Simulation summary

hexagonal ErGa2 [P6/mmm, hexagonal], -1% biaxial strain in the (10-10) plane | SCAN | total magnetic moment per atom 0.97 μB/atom
orthorhombic Fe2RhPd3Ni2 [Pmmm, orthorhombic] | LDA | total magnetic moment per atom 1.11 μB/atom
monoclinic KNiFeF6 [C2/c, monoclinic] | r2SCAN | total magnetic moment per atom 0.00 μB/atom
orthorhombic VMnB2 [Amm2, orthorhombic] | PBE | total magnetic moment per atom 0.39 μB/atom
orthorhombic CsV3NbO9 [Pmn21, orthorhombic] | PBE+U | total magnetic moment per atom 0.21 μB/atom
hexagonal CaHfNi10 [P6/mmm, hexagonal] | PBEsol | total magnetic moment per atom 0.21 μB/atom
HfVS4, isolated sheet | LDA | total magnetic moment per atom 0.17 μB/atom
hexagonal EuRh2Si [P63/mmc, hexagonal] | PBE+U | total magnetic moment per atom 1.75 μB/atom
tetragonal TaMnC [I-4m2, tetragonal] | PBE (remark: not the ground state) | total magnetic moment per atom 0.69 μB/atom
trigonal Co3Ni4Cu [P3m1, trigonal], -2% biaxial strain in the (10-10) plane | PBEsol | total magnetic moment per atom 0.93 μB/atom
cubic tetrairon mononitride [Pm-3m, cubic], on the lattice of V4N | BLYP | total magnetic moment per atom 2.10 μB/atom; vs measured: unstrained Fe4N (Pm-3m): saturation moment per atom 1.8 μB (approximate, magnetometer)
L21 CrCo2Al, +1.5% biaxial strain in the (111) plane, other dimensions held | PBEsol | total magnetic moment per atom 0.75 μB/atom; vs measured: unstrained CrCo2Al (Fm-3m): saturation moment per atom 0.325 μB (low temperature compared to Tc, SQUID magnetometry)